First-principles data

[r2SCAN meta-GGA] amorphous InGaZnO4 generated with a cooling rate of 270 K/ps, 96 O atoms, quenched sample no. 7, free of defects (remark: not checked against measurements; a learned potential made the glass): mean initial-state O 1s binding-energy shift (of the 9 bonded to 2 Ga and 1 Zn, relative to the mean of all) = 0.04 eV, mean initial-state O 1s binding-energy shift (of the 4 bonded to 1 Ga and 2 Zn, relative to the mean of all) = -0.31 eV, mean initial-state O 1s binding-energy shift (of the 13 bonded to 2 In and 1 Ga, relative to the mean of all) = -0.05 eV, mean initial-state O 1s binding-energy shift (of the 10 bonded to 2 In, 1 Ga and 1 Zn, relative to the mean of all) = 0.13 eV, mean initial-state O 1s binding-energy shift (of the 4 bonded to 2 In and 2 Zn, relative to the mean of all) = 0.00 eV, mean initial-state O 1s binding-energy shift (of the 5 bonded to 3 In and 1 Zn, relative to the mean of all) = 0.03 eV